First-principles data

| Formula | Symmetry | Case | Functional | Remark | Result |
|---|---|---|---|---|---|
| monoclinic ZrO2 | No. 14 | As_O, site symmetry label 4e, neighbours 3 Zr and 1 O, mean separation 2.21 Å, best-case growth environment, elemental-referenced chemical potentials of -0.21 eV (As) and -4.39 eV (O) | r²SCAN with HSE06 band edges | an unsure finite-size correction; not checked against measurements | formation energy with Fermi level at valence band top (charge +5) -8.49 eV; formation energy with Fermi level at valence band top (charge +4) -5.83 eV |
| the reaction CH3CCH2* + O* → CH3CCH* + OH* on Mo(110) | - | - | r²SCAN+rVV10//rev-vdW-DF2 | the same calculation in rev-vdW-DF2 missed its lab check; a lower path, on which other bonds change too, may exist | activation barrier from the separately adsorbed reactants 1.35 eV |
| substitutional nitrogen impurity (N_O) in amorphous InGaZnO4 | - | O site, original bond lengths 1.89 Å (Ga), 1.95 Å (Zn), 2.12 Å (In) | HISS | a learned potential made the glass; not checked against measurements, and a related check on crystals missed; a single hole may be bound too weakly; one site in one model; includes a lasting rearrangement of the glass | effective correlation energy U 0.43 eV |
| gas-phase dissociative electron attachment e⁻ + InMe2(CF3) → InMe(CF3) + CH3⁻ | - | - | r²SCAN-D4//ωB97X-D3(BJ) | not checked against measurements | thermochemical threshold energy at 0 K 2.55 eV |
| gaseous Pd(PMe3) | - | name: (trimethylphosphine)palladium | ωB97X-D3(BJ) | - | zero-point energy 3.135 eV |
| Ru | No. 194 | [2-1-10] compression with full transverse and shear relaxation | r2SCAN | - | Young's modulus (at small strain) 512 GPa |
| otherwise adsorbate-free Si(001)-2×1 at +3.0% in-plane strain | - | reaction SiH2* → SiH* + H* (decomposition of an adsorbed fragment; the group's H moves to a surface Si atom that is bonded to its site) bridging neighbouring atoms of two dimers in one row (Si and Si), 2.51 nm² surface cell | RPBE//r²SCAN+rVV10 | not checked against measurements; a bare dimer is flat rather than buckled in some state; a structure isn't fully relaxed; its electronic state is in doubt; on this stretched face a flat dimer may be lower; the reference surface isn't in its lowest form | reaction energy (to the product, at the best site found) 0.17 eV |
| interstitial O in amorphous Ga2O3 | - | charge 0, as a peroxide ion, with O bonded to Ga at 1.97 Å, Ga at 2.01 Å, and O bonded to Ga at 1.88 Å, Ga at 2.12 Å | r2SCAN | a learned potential made the glass | O-O bond length 1.470 Å; highest harmonic wavenumber of the defect's atoms, with the host held 910 cm-1; mean Bader charge of that O -0.72 e |
| isolated Ti adatom on Cu(111) | - | - | PBEsol | the same calculation in r2SCAN+rVV10 missed its lab check on barriers | hopping diffusion barrier in the easiest direction 0.017 eV |
| NiSi2 | Fm-3m | free-standing 0.62 nm thick (111) film, 6 atomic layers, both faces Si-terminated and cut 0.78 Å above the next Ni layer | r2SCAN | this method missed its lab check on elements' work functions | work function 4.61 eV |
| rutile MgF2 | P42/mnm | Li on Mg's site | DD-RSH-CAM | a lower state may be missing; a further charge may be stable; this method missed its lab check | highest stable charge 1 e; lowest stable charge -1 e |
| Ge-doped InAs (F-43m, 2.8×10²⁰ cm⁻³, 1.56% of In sites substituted) | - | periodic dopant array, charge state q = 0, cell fixed to the undoped r2SCAN+rVV10 lattice, no SOC | TASK on r²SCAN geometries | not checked against measurements; the sampled k-points may miss some valleys | Fermi level above the conduction band edge (undoped host with as many electrons in jellium) 1.133 eV |